{"compound": "free-standing (110) slab of tetragonal (P42/nmc) Hf0.5Zr0.5O2 with 6 cation layers", "system": "indexed on a 3.6 × 3.6 × 5.2 Å cell, Hf and Zr in alternate planes, 2×1 cell, bare, held to its symmetry", "method": "r²SCAN+rVV10", "remark": "the same calculation in HSE06 missed its lab check; keeps its phase only while its symmetry is held; the k-mesh can miss a band edge", "ionization energy from the bulk VBM averaged over both surfaces [eV]": 8.17}
{"compound": "substrate-free HfO2 film with a thickness of 6 cation layers, cut parallel to the (001) plane of the polar Pca21 crystal", "system": "bulk polarization along c, both surfaces with 1 NH3 adsorbed apiece per 26 Å² cell, surface polarity assigned as cleaved", "method": "one-shot HSE06 on r²SCAN+rVV10 orbitals and geometries", "remark": "not checked against measurements; the film left that phase as it relaxed, and what it became depends on the search; sensitive to the arrangement of H; the k-mesh can miss a band edge", "ionization potential E_vac − E_VBM at the positively polarized surface [eV]": 6.12, "E_vac − E_VBM at the negative polar surface [eV]": 6.12, "electron affinity χ of the positively poled surface [eV]": 0.95, "P− surface electron affinity [eV]": 0.95, "computed band gap (counting any surface states) [eV]": 5.17}
{"compound": "a free-standing (101) film of 8 cation layers cut from polar orthorhombic (Pca21) ZrO2", "system": "polar axis c, bare", "method": "one-shot HSE06 on r²SCAN+rVV10 orbitals and geometries", "remark": "this method missed its lab check; it may have no barrier to the lower form; only metastable; the k-mesh can miss a band edge", "ionisation potential from the bulk valence band maximum at the positively polarised face [eV]": 6.69, "ionisation potential from the bulk valence band maximum at the negatively polarised face [eV]": 8.37}
{"compound": "6-cation-layer rutile (P42/mnm) TiO2(101) slab in vacuum", "system": "+2% in-plane biaxial strain, unpassivated", "method": "one-shot HSE06 on r²SCAN+rVV10 orbitals and geometries", "remark": "not checked against measurements; the k-mesh can miss a band edge", "ionisation energy I (mean of top and bottom faces) [eV]": 7.59}
{"compound": "vacuum-separated Hf0.5Zr0.5O2 (-111) slab containing 6 cation layers and constructed from the monoclinic structure (space group P21/c)", "system": "Hf and Zr in alternate planes, bare, doped with 1 La for Hf and 1 interstitial H per 44 Å² cell, dopants in the outermost cation layer", "method": "r²SCAN+rVV10", "remark": "not checked against measurements; the k-mesh can miss a band edge", "ionization energy (IE) on the side nearer the dopant atoms [eV]": 5.54, "ionisation potential of the surface furthest from the dopants [eV]": 6.84, "EA (surface nearest the dopants) [eV]": 1.61, "electron affinity (EA) at the face farther from the dopants [eV]": 2.91, "computed band gap (counting any surface states) [eV]": 3.93}